B2GP-PLYP-D3(BJ)//ωB97X-D3(BJ) gives the gas-phase ion-pair formation e⁻ + SiH2(NEt2) → SiH2⁻ + NEt2⁺ (rearranged) + e⁻ (remark: not checked against measurements) a thermochemical onset at 0 K of 7.05 eV. PBE0-D3(BJ) predicts that gaseous TeEtCl has a magnitude of the dipole moment of 2.55 D, an energy of the highest-lying occupied molecular orbital of -6.16 eV, a calculated HOMO-LUMO separation of 3.99 eV, a zero point energy of 174.4 kJ mol⁻¹, a molar entropy under standard conditions of pressure, 298 K of 346 J/(mol K) and a harmonic frequency of the strongest IR band of 1228 1/cm. ωB97M-V//ωB97X-D3(BJ) predicts that the appearance of N⁺ from gas-phase NCl under electron impact (co-products: Cl + 2 e⁻) (remark: not checked against measurements) has a thermochemical onset at 0 K of 17.36 eV. r²SCAN gives bulk InAs (F-43m) in which Si substitutes for 6.25% of the As (N_Si = 1.1×10²¹ cm⁻³) (non-SOC calculation, ordered array of charge-neutral dopants, undoped r2SCAN+rVV10 cell parameters) (remark: not checked against measurements) an E_V − E_F (undoped host with the same number of holes in jellium) of 0.280 eV. HSE06 on r2SCAN geometries predicts that an In atom (bonded to 6 O at 2.15 to 2.25 Å) in InGaZnO4 in a low-density amorphous state at 5.53 g/cm³ (quenched sample no. 2, free of defects) (remark: such values missed their lab check, which had only other elements; a learned potential made the glass; the sign means little, as η is near 1) has a ¹¹⁵In quadrupolar coupling constant C_Q of -133 MHz. harmonic transition-state theory on r2SCAN+rVV10//rev-vdW-DF2 predicts that H elimination from cyclo[CH2CH2CH2CH2CH]* to give cyclo[CH2CH2CH2CHCH]* + H* on the Si-terminated (011) face of RhSi in the MnP structure (b < a < c) (remark: the same calculation in rev-vdW-DF2 missed its lab check on barriers) has a log10 of the forward rate constant in s⁻¹ at 200 °C of 1.1, a log10 of the forward rate constant in s⁻¹ at 300 °C of 3.2, a log10 of the forward rate constant in s⁻¹ at 400 °C of 4.7 and a log10 of the reverse rate constant in s⁻¹ at 300 °C, per site at unit coverages of 7.8. r²SCAN predicts that an O atom (bonded to 3 Ga; 3.28 Å from the defect) at interstitial H (charge -1; as a hydroxyl; nearest metals In at 2.4 Å, Ga at 2.5 Å, In at 2.5 Å, In at 2.7 Å and Ga at 3.0 Å) in amorphous In-Ga-O with In:Ga = 1:1 (remark: such values missed their lab check; a learned potential made the glass; metals trap two of the electrons, and in HSE06 such forms are almost never as stable as charge +1; includes a lasting rearrangement of the glass) has a NQCC C_Q for ¹⁷O of 5.44 MHz and an EFG asymmetry parameter η of 0.12. HSE06 predicts that a N dopant on an O site (NO) in rock salt magnesium monoxide (charge state -1) has a N self-force constant (same in all directions) of 19.8 eV/Å². scalar-relativistic Hartree-Fock gives the sulfur–tantalum neutral-atom pair in isolation (most stable electronic state found within the spin-unrestricted approach) (remark: unlike r2SCAN's) a 2M_S at R = 1 Å of 5, a 2M_S at R = 1.1 Å of 5, a 2M_S at R = 1.2 Å of 5, a 2M_S at R = 1.3 Å of 3, a 2M_S at R = 1.8 Å of 3 and a 2M_S at R = 2 Å of 3. r2SCAN+rVV10 on rescaled r2SCAN geometries predicts that interstitial O in TiB2 (space group P6/mmm) (under 1 bar of O2, if no compound forms) (remark: not checked against measurements) has a base-10 logarithm of the solid solubility of oxygen at 100 °C in atoms per matrix atom of -37.2, a base-10 logarithm of the solid solubility of oxygen at 400 °C in atoms per matrix atom of -22.9 and a base-10 logarithm of the solid solubility of oxygen at 800 °C in atoms per matrix atom of -16.2. CCSD(T)//ωB97X-D3(BJ) gives the gas-phase dissociative electron attachment e⁻ + RuOI2 → RuOI + I⁻ (remark: not checked against measurements; some of this molecule's thresholds have a large triples correction; a ground state's spin is unsure) a thermochemical onset at 0 K of -0.33 eV. optB88-vdW//rev-vdW-DF2 predicts that the surface reaction CH3CH(CH2)NCHCNC* → CH3C(CH2)NCHCNC* + H* on the Ni-terminated δ-Ni2Si(100) surface (axes b < a < c) (remark: the same calculation in rev-vdW-DF2 missed its lab check) has an activation barrier relative to the adsorbed reactant of 0.90 eV. r2SCAN on r2SCAN+rVV10 geometries gives an N atom (in C2H6N; bonded to 2 C, and to Ge of the surface) of the adsorbed product of the step Hf(NMe2)4 → Hf(NMe2)3* + NMe2* on pristine p(2×2)-reconstructed Ge(100) with buckled dimers (θ = 0.78 nm⁻²) (remark: the product may have lower forms) a N Bader charge (ground state) of -1.28 e, a Bader charge of N with the core hole (hole charge included) of -1.20 e and a gain in QTAIM electron population of the adsorbate due to the core hole (exaggerates the charge transfer) of 0.32. binary-encounter-Bethe (BEB) theory on Hartree-Fock orbitals with an ωB97M-V threshold gives gaseous GaCl2(PH3) (name: dichloro(phosphine)gallium) (remark: not checked against measurements) a total electron-impact ionization cross section at the peak of 13.9 Å² and an electron energy at which the ionization cross section peaks of 67 eV. r2SCAN + T-matrix and Boltzmann transport gives Zn at an interstitial site (Zn_{i}) in wurtzite gallium mononitride (space group P63mc) (charge state +2, free-carrier scattering neglected, defect concentration 1 × 10²⁰ cm⁻³) (remark: this method missed its lab check on dopants that give free carriers; the defect's scattering is probably a little low) a mean phonon-defect scattering rate τ⁻¹ at 1 THz from the force-constant perturbation V_K alone of 0.066 ns⁻¹, a mean phonon-defect scattering rate τ⁻¹ at 1.5 THz from the force-constant perturbation V_K alone of 0.40 ns⁻¹, a mean phonon-defect scattering rate τ⁻¹ at 2 THz from the force-constant perturbation V_K alone of 1.6 ns⁻¹, a mean phonon-defect scattering rate τ⁻¹ at 3 THz from the force-constant perturbation V_K alone of 16 ns⁻¹, a mean phonon-defect scattering rate τ⁻¹ at 4 THz from the force-constant perturbation V_K alone of 120 ns⁻¹ and a mean phonon-defect scattering rate τ⁻¹ at 6 THz from the force-constant perturbation V_K alone of 120 ns⁻¹. optB88-vdW//rev-vdW-DF2 gives the reaction NH* → H* + N* on Mo(110) precovered with 12.5 NH per nm² (1.12 nm² cell) (remark: not checked against measurements; the layer rearranges into a higher form than its reference, and a lower one may exist) a ΔE_r (each adsorbed species calculated separately) of -0.15 eV. LAK on r2SCAN geometries gives an O atom (neighbours Zn at 1.99 Å (which has 5 O), In at 2.06 Å (5 O), In at 2.19 Å (6 O); 2.74 Å from the defect) at interstitial H (charge -1; as H on metal; nearest metals Ga at 1.6 Å, In at 2.2 Å, Zn at 3.2 Å, Zn at 3.3 Å and Zn at 3.3 Å) in amorphous indium gallium zinc oxide with an atomic ratio of In:Ga:Zn = 3:1:2 (remark: such values missed their lab check; a learned potential made the glass; usually not the lowest form at this charge) a NQCC C_Q for ¹⁷O of 4.37 MHz and an EFG asymmetry parameter η of 0.37. ωB97X-D3(BJ) gives gaseous Hf(NH2)2 (name: diamidohafnium) an energy of zero-point vibrations of 1.307 eV, a lowest vibrational frequency in the harmonic approximation of 122 1/cm and a highest vibrational frequency in the harmonic approximation of 3658 1/cm. RPBE gives diffusion of the Si self-interstitial along the coincidence interface of tetragonal MoSi2(110) with Ti-terminated TiN(111) (matched at 4:9 surface cells, rotated by 0.1°, TiN strained by 0.9% and 0.6%) (remark: the same calculation in r2SCAN missed its lab check; an idealized interface; may depend on the cell's width) a barrier height for diffusive migration along [-111] of 1.11 eV, a migration energy in the plane, orthogonal to [-111] of 1.11 eV, a migration barrier along the easiest direction, referenced to bulk of 0.73 eV and a migration barrier in the easiest direction minus the bulk's, plus the segregation energy of -1.47 eV. CCSD(T)//ωB97X-D3(BJ) gives dissociative electron capture by gaseous BiF4 to give BiF3⁻ and atomic fluorine (remark: not checked against measurements) a thermochemical onset at 0 K of -0.55 eV. r2SCAN+rVV10 predicts that the reaction [C5H13O2Si]* + Ru(chd)(CO)3 → [C5H13O2Si]Ru(chd)(CO)2* + CO (Ru(chd)(CO)3 = tricarbonyl(1,3-cyclohexadiene)ruthenium) at a full inhibitor layer of trimethoxy(propyl)silane (bound by Si(nPr)(OMe)3 + H* → SiC5H13O2* + CH4O; 2.8 per nm²), less one molecule per cell, on amorphous SiO2 with 4.1 OH per nm² (1.45 nm² cell) (remark: an unconfirmed saddle; one patch of a glass that a learned potential made; the slab has a lower form) has a net Bader charge of the reacting O atom at the TS of -1.42 e, a net Bader charge of the reacting Ru atom at the TS of 0.80 e and a net Bader charge of the reacting C atom at the TS of 1.16 e. rev-vdW-DF2 gives Co(0001) with adsorbed CH3C(O)CHC(CH2)O (remark: this method missed its lab check) a ΔE_f (vs. CH4(g), H2O(g), H2(g)) of 4.45 eV. LC-ωPBE-D3(BJ)/SMD//B3LYP-D4 gives the aqueous cleavage of the Si-O bond of SiF3-OSi(CH3)3 (a cluster model of a silylated oxide or low-k film) by HF with H3O⁺ (explicit solvation by 3 extra waters, 1 molar etchant in preassociated form, associative channel) (remark: this method missed its lab check) a Gibbs free energy change for forming the third intermediate (adduct) from the isolated reactants at 25 °C of 19.0 kJ mol⁻¹, a Gibbs free energy of the fourth transition state (Si-O bond cleavage) relative to the separated reactants at 25 °C of 45.9 kJ mol⁻¹ and a relative Gibbs energy of the post-reaction complex (25 °C, separated reactants as zero) of 29.0 kJ mol⁻¹. r2SCAN+rVV10 predicts that a 3-atom Ru cluster on graphene (lowest flat-lying form) (remark: the flat form isn't level) has a r_min(Ru-Ru) within the cluster of 2.20 Å, a shortest adsorbate–C(surface) distance of 2.15 Å, a sum of the Bader charges of the cluster atoms of 0.59 e, a sum of the Hirshfeld spin moments of the cluster atoms of 2.0 μ_B and a cluster–substrate binding energy excluding the relaxation of the detached cluster (positive = bound) of 2.50 eV.